First-principles data

DFT (r2SCAN) predicts that SrHg2F6 [Immm] has a magnetic moment per atom of 0.00 Bohr magnetons per atom.
DFT (r2SCAN) gives BiICl2 [C2/m] an electronic part of the relative permittivity at the r²SCAN level of 4.56.
DFT (r2SCAN) predicts that Cd2AsCl2 [P21/c] has a ΔHf of -0.90 eV atom⁻¹.
DFT (r2SCAN) predicts that Na7Lu8CuS16 [Cm] has a crystallographic density Dx of 5.17 g/cm^3, an energy above the convex hull of competing phases of 16 meV/atom and a cohesive energy Ec of 4.94 eV atom⁻¹.